## Pt in Fm-3m, free-standing 1.25 nm diameter [111] nanowire, 55 atoms per repeat, 300 K, current along the wire
r²SCAN on rescaled PBEsol geometries results
remark: not checked against measurements
G_ball: 8.72 G₀
ballistic conductance normalised to cross-sectional area: 0.547 ×10¹⁵ S/m²
ballistic conductance per unit area relative to bulk: 0.273
conductivity normalised by its bulk value at the same constant τ: 0.104

## ClF3 on beta-Si3N4 (0001) having 6.0 NH2/nm² plus 6.0 NH/nm², not dissociated, surface concentration 0.67E14 cm-2
r²SCAN+rVV10 results
remark: at best metastable, as a reacted form is lower in r2SCAN+rVV10
surface preparation energy (distortion to the adsorption geometry): 0.48 eV
adsorbate distortion energy: 0.57 eV
interaction energy (E_int) of the distorted fragments, adsorbate and surface: -2.39 eV
non-local van der Waals contribution to the adsorption energy: -0.22 eV
adsorption-induced change in zero-point energy: 0.00 eV
largest harmonic wavenumber of the adsorbed species: 607 cm^-1

## dissociation of adsorbed SiBr2Cl into SiBrCl* and Br* on Si-terminated t-MoSi2(112) (tetragonal)
rev-vdW-DF2 results
Si–Br distance in the transition state, breaking bond: 2.78 Å
imaginary frequency of the transition state (magnitude, rigid slab): 7 cm^-1
Bader charge on the adsorbate in the transition state (net): -0.60 e
ZPE correction to the forward barrier: -0.02 eV

## sapphire (Al2O3), As atom occupying an O lattice site (AsO), charge state -1, free-carrier scattering neglected, defect concentration 1 × 10²⁰ cm⁻³, directionally averaged
HSE06 (partly with r²SCAN force constants) + T-matrix and Boltzmann transport results
remark: the same calculation in r2SCAN missed its lab check on dopants that give free carriers; the defect's scattering is probably a little low
lattice thermal conductivity κ_L at 300 K including only the force-constant perturbation of the defect: 25.8 W/m·K